Computed values

According to r2SCAN meta-GGA, a defect pair of Fe at the Ga position and B at the Ga position (Fe_Ga–B_Ga) in GaN (charge 0, C1 symmetry, local vibrational mode: the highest of 7) (remark: may lie within the host's longitudinal optical band) has a ¹¹B→¹⁰B isotope shift of the harmonic frequency for the defect's B atom of 15.1 cm-1.